Computed values

## BaAg2InSe4(100) slab (I-42m), d_slab = 3.6 Å
HSE06 hybrid DFT results
work function φ: 6.25 eV

## Pb3Ga3Ge2SbO14 (P321), Cu substituting for Pb, 1 in 6
TASK results
total spin moment per cell: 0.993 μB
maximum atom-resolved spin moment: 0.666 μB

## WCl3Br (Immm)
B3PW91 results
calculated band gap: 1.46 eV

## Cr2Co (I4/mmm), neutral Co vacancy, 27-atom cell, Co-rich
SevenNet-0 (machine-learned potential) results
formation enthalpy: 1.36 eV